Compound  Case  Functional  Remark  Result
amorphous Si3N4 with 4.3 NH2 and 4.3 NH per nm²  CF3C2H4SH adsorbed, 1.16 nm² cell, gas at 10 Pa  transition-state theory on rev-vdW-DF2//r2SCAN+rVV10  not checked against measurements; one patch of a glass that a learned potential made; the slab has a lower form  log10 of the equilibrium fractional coverage by the intact molecule, ignoring reactions (250 °C) -7.3
atomic F adsorbed on fluorinated α-Al2O3(1-102), with 8.2 terminal F and 8.2 bridging F per nm²  surface coverage 0.82 /nm²  HSE06-D3//r2SCAN+rVV10  not checked against measurements; the gap nearly closes, so it's sensitive to the cell and method; the clean slab may have lower forms; the surface is metastable, as it has a lower form; a bond of the surface opens  adsorption energy (negative if bound) -2.00 eV; adsorption energy (against half a free F2 molecule) -1.22 eV